First-principles data

KAuCl2 [P63/mmc] / hybrid DFT (HSE06) / theoretical band-gap energy 4.94 eV
B20 RuGe [P213], -3% uniaxial strain along [001], other dimensions held / DFT (r2SCAN) / elastic strain energy 11.67 meV atom⁻¹ / uniaxial stress (tension positive) -9.278 GPa